| compound | symmetry | theory | result | lab value |
|---|---|---|---|---|
| Cu2ZnSiTe2S2 | C2 | r²SCAN | density 5.08 g/cm³; energy above competing phases 77 meV/atom; cohesive energy 3.43 eV/atom | - |
| monoclinic barium pentatitanate | P2$_{1}$/c, No. 14 | r2SCAN+rVV10 | density 4.60 g/cm³; energy above competing phases 2 meV/atom; cohesive energy 6.85 eV/atom | density 4.58 g/cm³ (monoclinic, calculated from X-ray cell) |
| orthorhombic Zr$_{3}$AuS | Cmcm, No. 63 | r2SCAN+rVV10 | density 8.36 g/cm³; energy above competing phases 4 meV/atom; cohesive energy 6.00 eV/atom; states at Fermi level 0.86 per eV per atom | - |
| Sc3AlC3 | Pmma | r2SCAN+rVV10 | density 3.23 g/cm³; energy above competing phases 76 meV/atom; cohesive energy 6.21 eV/atom; states at Fermi level 0.26 per eV per atom | - |